Computed values

adsorbed 1,3-cyclohexadiene on Ir(111) at a CH2CHCH2 precoverage of 2.9 nm⁻², 1.03 nm² cell, chd: 1,3-cyclohexadiene / rev-vdW-DF2 (remark: the layer rearranges into a higher form than its reference, and a lower one may exist) / d_min(C–Ir), adsorbate C to surface Ir 2.12 Å / longest intra-adsorbate C-C bond length 1.52 Å
N dangling bond backed by three Ga, with the N replaced by S, near the SiO2/polar Al0.25Ga0.75N interfaces, depth 1.1 Å in the Al0.25Ga0.75N, N-polar (000-1) face against SiO2, interface 2 / HSE06 hybrid DFT (remark: one site in one model; shallow levels aren't counted; the carrier is trapped on other atoms nearby) / stable charge state at the VBM of Al0.25Ga0.75N 1 e / lowest-energy charge state with the Fermi level at the Al0.25Ga0.75N CBM 0.00 e
(100) silicon with a 2×1 dimer reconstruction and every dimer atom singly H-terminated, etch step (*Si)2(*SiH)SiH + F2(g) → (*Si)(*SiH)SiHF + *SiF (F2 breaking the Si-Si back bond; doped with P; P in place of a subsurface Si, two bonds from the site), 1.18 nm² surface cell / r²SCAN+rVV10 (remark: a state is metallic, and so sensitive to the k-mesh; its k-points omit Γ, so the gap may be too wide) / computed energy gap Eg of the thin slab with its surface states prior to the reaction 0.00 eV
the aqueous cleavage of the Ge-Si bond of Ge(SiH3)(OH)F-SiH3 (a cluster model of SiGe) by F⁻, 3 further explicit waters, etchant at 1 mol/L, associative path / PBE0-D3(BJ)/SMD//B3LYP-D4 (remark: this method missed its lab check) / Gibbs free energy of association of the separated reactants into the reactant complex at 25 °C 22.6 kJ mol⁻¹ / relative free energy ΔG of the adduct IM1 at 25 °C (separated reactants taken as zero) 20.5 kJ mol⁻¹ / relative Gibbs free energy of transition state 2 vs. separated reactants, Ge–O bond forming and Ge–Si bond breaking, at 25 °C 134.6 kJ mol⁻¹ / ΔG(separated reactants → Int2) at 25 °C, with the bond cleaved and a new substituent on the central atom 127.4 kJ mol⁻¹ / Gibbs free energy of TS3 (H transfer) relative to the separated reactants at 25 °C 126.7 kJ mol⁻¹ / ΔG(separated reactants → product complex) at 25 °C -1.7 kJ mol⁻¹
a-InGaZnO4 (cooling rate 270 K/ps), hydroxyl's O at interstitial H (charge -1; with two electrons trapped on metals) / HSE06 ΔSCF on r²SCAN geometries (remark: a learned potential made the glass; without the cell's charged background, about 0.2 eV higher per unit of positive charge; some sites may ionize in a larger cell; some sites aren't minima in HSE06; most sites include a lasting rearrangement of the glass; most sites are probably less stable than at charge +1) / average O 1s binding energy shift of 34 sites with respect to the O average in the defect-free film 1.15 eV / O 1s chemical shift with respect to the average O 1s binding energy in the defect-free film, lowest of 34 sites -0.04 eV / O 1s chemical shift with respect to the average O 1s binding energy in the defect-free film, highest of 34 sites 2.14 eV / ΔEB(O 1s) averaged over the 6 sites with a first coordination shell of 2 In and 1 Zn, measured from the mean O value in the film without defects 0.93 eV
O vacancy with added S near the amorphous HfO2/amorphous In3GaZn2O8 interface, depth in a-In3GaZn2O8 = 0.5 Å, relative to interface 1 / HSE06 hybrid DFT (remark: one site in one model; shallow levels aren't counted; includes a wider rearrangement of the stack; a more oxidized form may be more stable; a charge that is stable in HSE06 wasn't tried in r2SCAN) / stable charge state at the VBM of amorphous In3GaZn2O8 6 e
PF3* → PF2* + F* on the Al-terminated Ni2Al3(10-11) surface / harmonic transition-state theory on rev-vdW-DF2 (remark: this method missed its lab check on barriers; no saddle, as the path falls straight to the products; further bonds break past the saddle) / log10 kb (s⁻¹ per site, unit coverages) at 300 °C 6.3 / log10 of the reactive sticking coefficient at 300 °C 0.0
gas-phase abstraction Ir(cod)Cp + H → Ir(cyclo[CH2CH2CHCHCH2CHCHCH])Cp + H2, cod: 1,5-cyclooctadiene / ωB97X-D3(BJ) / Hirshfeld partial charge on the Ir atom of the first product 0.19 e / internuclear distance R(H–H) of the bond created in the second product 0.76 Å / Mayer bond order between the two newly bonded H atoms of the second product 1.00
zinc-blende GaP (space group F-43m), O on P's site next to Zn on Ga's site, charge -1, spin 1/2, about Cs symmetry, nucleus: Zn with 1 O at 2.12 Å and 3 P at 2.38 to 2.40 Å, part of the defect, 3.61 Å from the atom with the most spin / HSE06 hybrid DFT (remark: this charge is never the stable one) / eQV_zz/h (⁶⁷Zn) 10.0 MHz / EFG asymmetry parameter η 0.64 / Voronoi spin population of the atom 0.021 electrons / PAW-sphere s spin population of the atom 0.001 electrons / local p-channel spin population (PAW-sphere projection) 0.005 electrons
hydroxyl-covered anatase TiO2(001) with a terminal OH density of 4.7 × 10¹⁴ cm⁻², surface Ti atom (bonded to 6 O; 1.5 Å below the adsorbate-free surface's top heavy atom) beside intact adsorbed Si(nPr)Cl3, adsorption density 0.78 nm⁻² / r²SCAN+rVV10 (remark: the real surface's full reconstruction is left out) / smallest bonded Ti–O distance 1.81 Å / maximum Ti–O bond length 2.15 Å
Al(N(CH3)2)2Cl/Al-terminated D0₂₃-ZrAl3(110) / detailed balance with unit sticking on optB88-vdW//rev-vdW-DF2 (remark: the same calculation in rev-vdW-DF2 missed its lab check on binding energies) / log₁₀ of the desorption rate coefficient in s⁻¹ at 200 °C -11.5 / log₁₀ of the desorption rate coefficient in s⁻¹ at 300 °C -6.1 / log₁₀ of the desorption rate coefficient in s⁻¹ at 400 °C -2.3
clean W(110), one impact of a neutral 75 eV Ar atom, normal incidence, impact parameter 0.87 Å to a topmost W and 0.84 Å to a second W 2.1 Å below the top, T = 0 K, at maximum force on the projectile / RPBE on r²SCAN geometries (remark: not checked against measurements; one trajectory, not a mean) / potential energy referenced to the undisturbed surface and a distant projectile 40.86 eV
S-doped AlN (P63mc, 2.78% of N sites substituted, 1.3×10²¹ cm⁻³), supercell with periodic neutral dopants, lattice constants from r2SCAN for the undoped host, m site, no spin-orbit / HSE06 on r²SCAN geometries (remark: not checked against measurements) / shift of the valence band maximum on doping, referenced to the host atomic cores -0.035 eV / spectral weight retained by the valence band edge 97 % / S share of the VB edge 3.3 % / minority-minus-majority spin splitting of the valence band maximum (VBM) 0.016 eV / change in CBM energy due to doping, with the host atom cores as reference 0.025 eV / retained spectral weight at the conduction band minimum (CBM) 76 %
SiO2(101) (α-cristobalite, single SiOH: 4.9 nm⁻²), C atom (in C8H23HfN4; bonded to 3 H and N; C-N 1.47 Å; one of 2 alike) of the adsorbed product of the step O-Hf(NEtMe)3* + Me2NNH2 → O-Hf(NEtMe)2(NHNMe2)* + HNEtMe (earlier: Hf(NEtMe)4 binds at O-H and loses NEtMe as HNEtMe), adsorption density 0.61 nm⁻² / HSE06 ΔSCF on r²SCAN+rVV10 geometries (remark: not checked against measurements; the product may have lower forms) / core-level C 1s binding-energy shift (relative to C bonded to 3 H and N in gaseous Me2NNH2, a mean over 2 such atoms) -0.14 eV
interstitial O near the interface of ZrO2/SiO2 on Si(001), 0.2 Å into the amorphous SiO2 from interface 3, the second interface of SiO2 with ZrO2, bonded to 1 O + 2 Zr at charge 0, bonded to 2 Zr at charge -2 / HSE06 hybrid DFT (remark: one site in one model; one charge is only metastable; the defect moves or rebonds away from this site; not converged with the cell's size; its depth differs with its charge; this method missed its lab check) / Fermi energy relative to the Si VBM at which charge states 0 and -1 are equally stable -0.26 eV / separation of the Si conduction-band bottom from the 0/-1 charge-state transition level, E_CBM − ε 1.38 eV / (0/-1) charge transition level above the a-ZrO2 VBM 3.04 eV / (0/-1) charge transition level below the CBM of amorphous ZrO2 2.02 eV / (0/-1) charge transition level above the a-SiO2 VBM 3.59 eV / (0/-1) charge transition level below the CBM of amorphous SiO2 3.88 eV
one Hf atom adsorbed on a monolayer of h-BN / transition-state theory on HSE06//r²SCAN+rVV10 with r²SCAN+rVV10's prefactor (remark: the same calculation in r2SCAN+rVV10 missed its lab check on barriers; only a scale, as the barrier is under 3 kT) / jump rate per path along the easiest diffusion direction at 100 °C 1.4e+11 s⁻¹ / jump rate per path along the easiest diffusion direction at 250 °C 3.1e+11 s⁻¹ / jump rate per path along the easiest diffusion direction at 400 °C 4.8e+11 s⁻¹
near-interfacial S_Si defect with H incorporated in Si4O5N2-on-Si(001), located in Si, interface 1 at a distance of 2.9 Å / HSE06 hybrid DFT (remark: one site in one model; not checked against measurements) / passivation energy E_pass vs. molecular H2 (EF = Ev + Eg/2 of Si, exothermic if negative) -0.68 eV
bare monoclinic-phase ZrO2 (-111) substrate, Ta atom (bonded to 5 Cl, and to O of the surface) of intact adsorbed TaCl5, adsorption density 0.75 nm⁻² / r²SCAN+rVV10 / smallest bonded Ta–Cl distance 2.31 Å / maximum Ta–Cl bond length 2.48 Å / Ta(adsorbate)-O(surface) bond distance 1.88 Å / height above the topmost non-hydrogen atom of the adsorbate-free surface 1.9 Å
CH3CH2OH* → CH3CH2O* + H* on Ru(0001) at a MeCp precoverage of 1.9 nm⁻², surface cell area 1.59 nm² / optB88-vdW//rev-vdW-DF2 (remark: the same calculation in rev-vdW-DF2 missed its lab check on clean surfaces' barriers; the clean surface's cell may differ in width) / difference in gas-referenced transition-state energy between the covered and clean surfaces (covered − clean) -0.14 eV
gas-phase dissociative ionization e⁻ + SiF(NMe2)2 → SiF(NMe2) + NMe2⁺ (rearranged) + 2 e⁻ / r²SCAN-D4//ωB97X-D3(BJ) (remark: not checked against measurements) / minimum energy thermochemically required for the reaction at 0 K 7.92 eV
the aqueous cleavage of the Sn-O bond of SnF3-OSi(OH)3 (a cluster model of a silicate of Sn) by OH⁻, 3 further explicit waters, etchant at 1 mol/L, hydrolysis / ωB97M-V/SMD//B3LYP-D4 (remark: this method missed its lab check; the change with temperature is unreliable; the metal has fewer neighbors than in many solids, so may react far more easily than its film; the metal may hold too few waters; ωB97M-V's barriers on metals are below measured ones; forms with a further bridge, which can be much lower, were left out) / Gibbs free energy of activation ΔG‡ at 80 °C for the greatest climb from the reactants or any previously reached minimum 53.4 kJ mol⁻¹ / log₁₀(k_TST/s⁻¹) per bond (80 °C, [etchant] = 1 M) 5.0
5-layer stack of InSe in AbbA CaaC AbbA BccB CaaC stacking, site letters run upward through the stack, cations lowercase and anions uppercase / DFT-LDA (remark: not checked against measurements; the LDA lacks long-range dispersion) / interlayer adhesion energy per interface 10.19 meV/Å²
slab model of the orthorhombic Pca21 Hf0.5Zr0.5O2 (011) surface (free-standing, 8 cation layers), P along c, Hf and Zr ordered on alternate planes, F⁻ adsorption on the positive side and F-for-O substitution on the negative side, 1 of each per 37 Å² / HSE06 on r²SCAN+rVV10 geometries (remark: not checked against measurements; the bare film is only metastable) / total-energy change from the pristine slab per charge pair introduced at the surfaces, with HF as reactant and H2O as product (negative = exothermic) -3.637 eV / ionisation energy change ΔIE from the bare film (bulk band-edge reference, two-face average) 1.42 eV
gallium mononitride, interstitial W atom, +2 charge state, spin-1, near-Cs symmetry / PBEsol on HSE06 geometries / net spin magnetization summed over all Ga sites 0.20 electrons / net spin magnetization summed over all N sites 0.48 electrons / net spin magnetization summed over all W sites 1.32 electrons